| Crystal | Symmetry | System | Method | Remark | Formation energy E_f [eV] |
|---|---|---|---|---|---|
| orthorhombic PdAu₃ | No. 25 | Oᵢ×, 32-atom supercell, Au-rich conditions | r2SCAN+D3(BJ) | - | 1.56 |
| monoclinic K₂AcLaS₄ | No. 10 | Cuᵢ×, 32-atom simulation cell, with respect to the elemental phases | HSE06 | doubtful: it includes the strain energy of another functional's geometry | 2.25 |
| Mg3Zn4S7 | Cm | neutral Mg vacancy (site 1 of 3), 42-atom cell, from the pure elements | PBEsol | doubtful | 5.71 |
| Mg2La | P63/mmc | neutral La-on-Mg antisite (site 2 of 2), 36-atom cell, La-rich | PBEsol | - | 0.26 |
| hexagonal TaMnB₄ | No. 191 | v_B×, 48-atom simulation cell, with respect to the elemental phases | r2SCAN | doubtful | 0.54 |
| PtCu2Al2 | P3m1 | neutral Cu-on-Al antisite (9-fold site), 30-atom cell, from the pure elements | LDA | doubtful: it includes the strain energy of another functional's geometry | 1.46 |
| tetragonal Mg₃ZrPd₄ | No. 123 | Pd_Mg× (8-fold site), 32-atom simulation cell, with respect to the elemental phases | PBEsol | - | 0.93 |
| cubic LiScNiSi | No. 216 | v_Ni×, 32-atom simulation cell, with respect to the elemental phases | PBEsol | - | 2.11 |
| RuPt2 | I4/mmm | neutral Ru-on-Pt antisite, 27-atom cell, Ru-rich | PBEsol | - | -0.15 |
| tetragonal Ta₈Nb | No. 139 | Oᵢ×, 27-atom supercell, Nb-rich conditions | r2SCAN | - | -4.22 |
| triclinic ordered Zr₀.₅Ti₀.₅VSi₄ | No. 1 | Nᵢ×, 36-atom simulation cell, with respect to the elemental phases | mBEEF | doubtful: it includes the strain energy of another functional's geometry | 0.20 |
| Ge11Si5 | P3m1 | neutral Ge vacancy (site 11 of 11), 48-atom cell, Si-rich | PBEsol | - | 2.14 |
| trigonal AuNiBi₂ | No. 164 | Au_Ni×, 36-atom simulation cell, with respect to the elemental phases | r2SCAN | doubtful | 0.04 |
| orthorhombic BaPtAl₂ | No. 63 | v_Ba×, 32-atom simulation cell, with respect to the elemental phases | r2SCAN+SOC | - | 2.44 |
| cubic TbNi₄Au | No. 216 | v_Tb×, 24-atom simulation cell, with respect to the elemental phases | PET-OMat-S (machine-learned potential) | - | 4.87 |
| orthorhombic ordered Zr₀.₅Ti₀.₅Ge₀.₅Si₁.₅ | No. 20 | v_Si× (10-fold site), 36-atom simulation cell, with respect to the elemental phases | HSE06 | doubtful: it includes the strain energy of another functional's geometry | 1.84 |